Computed values

The reaction Hf* + 4 Cl* + 2 NH3(g) → Hf vacancy + HfCl2(NH2)2(g) + 2 HCl(g) at a top Hf atom (originally bonded to 4 O and 3 Cl) on surface-chlorinated monoclinic HfO2(-111) (Cl coverage: 9.2 atoms/nm²) (1.31 nm² cell) was studied in HSE06-D3(BJ)//r2SCAN+rVV10 (remark: r2SCAN+rVV10 missed its lab check on which materials etch; includes the strain of a crowded layer; may include a rearrangement of the surface), where its overall reaction energy, normalized per atom removed equals 3.78 eV.